With GAM, we obtain for Ca2La2Ru (space group P2/m) a N(E) within ~0.4 eV of EF of 1.115 states/eV per atom.
Calculations on V_Co× in Ta4CoP (space group P4/mcc, No. 124) (24-atom cell) with PBEsol yield a N(E) within ~0.4 eV of EF of 0.817 states/eV per atom.
Calculations on Ag_In in ScPtIn2 (space group Cmcm, No. 63) (1 in 16) with HSE06 yield a N(E) within ~0.4 eV of EF of 0.296 states/eV per atom.
With BEEF-vdW, we obtain for Zn substituting for Ge in L12 Ni3Ge (space group Pm-3m) (1 in 8) a N(E) within ~0.4 eV of EF of 0.940 states/eV per atom.
Calculations on orthorhombic NiSe2 with r²SCAN yield a N(E) within ~0.4 eV of EF of 0.645 states/eV per atom.
Calculations on V_Au× in Zr4AuN3 (space group P6_3/mmc, No. 194) (48-atom cell) with r2SCAN+SOC yield a N(E) within ~0.4 eV of EF of 0.399 states/eV per atom.
Calculations on Ir_Ru in Nb6RuIn (space group Pm-3, No. 200) (1 in 4) with PBEsol yield a N(E) within ~0.4 eV of EF of 0.817 states/eV per atom.
With PBEsol, we obtain for WPt5 (space group R32, No. 155) a N(E) within ~0.4 eV of EF of 0.861 states/eV per atom.
Calculations on Nb2Mo3Si10 (space group Fmmm) with HISS yield a N(E) within ~0.4 eV of EF of 0.186 states/eV per atom.
Calculations on Hf4ZnGa (space group P4/mcc, No. 124) with HSE06 yield a N(E) within ~0.4 eV of EF of 0.693 states/eV per atom.
Calculations on Cd_Sb (site 3 of 3) in La4Ni3Sb8 (space group Fmm2, No. 42) (1 in 16) with HSEsol yield a N(E) within ~0.4 eV of EF of 0.386 states/eV per atom.
With HSE06, we obtain for Mn2AuC (space group P6_3/mmc, No. 194) a N(E) within ~0.4 eV of EF of 0.335 states/eV per atom, a spin polarisation near the Fermi level of -24.82 % and a highest spin moment of any atom of 3.205 μB.